Calculated properties

formula; symmetry; method; remark; mean electron effective mass [electron masses]
BeAg2SiS4; I-4, #82; EV93; -; 0.29
ordered ScOI0.25Br0.75; Cm, #8; r²SCAN+D3(BJ); -; 2.58
Cs2RuZnC6N6; Fm-3m, #225; GGA-PBEsol; doubtful; 1.90
Li2ZnSnS4; I-42m; LDA; -; 0.24
ordered Ba0.25Sr0.5Ca0.25S; Cmmm, #65; MS0; doubtful; 0.45
CeNI; P4/nmm, #129; TASK; doubtful; 6.70
BaAu2SiTe3Se; P1, #1; r²SCAN+D3(BJ)-ATM; -; 0.42
W3Te5O; Cm; r²SCAN; doubtful; 0.74